We ran HSE06 hybrid DFT on ordered PbS₀.₈Te₀.₂ (010) (space group Immm) (12.1 Å film) and found that its E_vac − E_CBM is 3.04 eV.
We ran DFT (PBEsol) on a Cl atom occupying a Br lattice site (Cl_Br) in a sheet of ZrS₂Br₂ (6.25% Cl) (remark: doubtful: the result may have an error that comes from the set-up or the analysis) and found that its E_vac − E_CBM is 4.59 eV.